Crystal	Space group	System	Method	Result
Al₃InB₂N₆	#1	-	DFT-PBEsol	polycrystalline longitudinal sound velocity 9.672 km s⁻¹; v_t (polycrystal) 5.585 km s⁻¹; θ_D^el 876.4 K
Sn2S3Se	Imm2	neutral Se vacancy, 24-atom cell	DFT-PBE	mean outward NN displacement Δr around the defect 0.112 Å; displacement d_max of the most displaced host atom 0.431 Å
ZrTa4C5	C2/m	(100) surface, 4.6 Å film	DFT-PBEsol	specific surface energy 4.14 J/m2
GaAlO₃	#148	substitutional Sn on the Al site, on 1 of 8 sublattice sites	DFT-PBE	lattice parameter a 5.009 Å; unit-cell edge length c 13.56 Å; average bond length at the dopant site (6 nearest neighbors) 2.139 Å; relative change in volume per atom 4.142 %